Simulation summary

| compound | system | method | remark | Q_Bader of C (ground state) [e] |
|---|---|---|---|---|
| bare (0001)-oriented β-Si3N4 surface | C atom (bonded to 2 F and 2 C; C-F 1.31 to 1.42 Å, C-C 1.57 Å) of intact adsorbed octafluorocyclobutane, adsorption density 0.67 nm⁻² | r2SCAN on r2SCAN+rVV10 geometries | the surface is metastable, as it has a lower form; at best metastable, as a reacted form is lower | 1.20 |